When a bilayer with AlOCl on top of Bi₂Se₃ is calculated with r²SCAN+rVV10 with HSE06 band edges, the electron barrier from the lower sheet into the upper is 4.02 eV.

When Cc Cu2GeSe3(010) on F-43m GaAs(110) is calculated with r²SCAN+rVV10, the work of separation is 1.43 J/m², the shortest distance across is 2.34 Å and the interface dipole is 0.409 eV.

We ran r²SCAN+rVV10 on P63/mmc Re(0001) on P3121 GeO2(10-10), fit 2 and found that its shortest distance across is 2.13 Å.

When rock-salt TaC (Fm-3m) is calculated with r²SCAN+rVV10, the work of adhesion to Ni(111) by r2SCAN+rVV10 is 3.39 J/m².

We ran r²SCAN+rVV10 with HSE06 band edges on a β-W(100) contact to B(011̄2) (remark: this method failed a lab check: a barrier's change between two metals on one substrate) and found that its electron barrier is 1.03 eV and its hole barrier is 1.02 eV.

We ran r²SCAN+rVV10 with HSE06 band edges on P63/mmc C(0001) on P-4m2 AlInAs2(100) [zincblende (110)] (remark: this method failed a lab check: a barrier's change between two metals on one substrate) and found that its electron barrier is 0.468 eV and its hole barrier is 0.930 eV.

When a TaSe₃(101̄) contact to LuPO₄(100) is calculated with r²SCAN+rVV10 with HSE06 band edges (remark: this method failed a lab check: a barrier's change between two metals on one substrate), the electron barrier is 4.70 eV and the hole barrier is 3.59 eV.

When TiGe₂(010)/SrMg(111) is calculated with r²SCAN+rVV10, the work of separation is 1.72 J/m², the shortest distance across is 2.69 Å and the contact potential is 1.44 eV.

We ran r²SCAN+rVV10 with HSE06 band edges on the TaVO₅(010)/Si(111) heterointerface, lattice match 2 and found that its valence offset (film less substrate) is -3.13 eV and its conduction offset (film less substrate) is -0.749 eV.

When the Sr₂PdO₃(101)/ScPO₄(100) heterointerface is calculated with r²SCAN+rVV10 with HSE06 band edges, the valence offset (film less substrate) is 3.40 eV and the conduction offset (film less substrate) is -1.28 eV.

We ran r²SCAN+rVV10 with HSE06 band edges on a Pt(100) contact to PtGeSe(010) (remark: this method failed a lab check: a barrier's change between two metals on one substrate) and found that its electron barrier is 0.274 eV and its hole barrier is 0.624 eV.

When a Nb(100) contact to GaSe(0001) [P6₃/mmc], lattice match 2 is calculated with r²SCAN+rVV10 with HSE06 band edges (remark: this method failed a lab check: a barrier's change between two metals on one substrate), the electron barrier is 1.38 eV and the hole barrier is 0.417 eV.